Simulation summary

LiHg$_{2}$TlS$_{4}$ (space group I$\bar{4}$2m) by PET-MAD-S 1.6 (machine-learned potential) -> formation energy per atom -0.52 eV atom⁻¹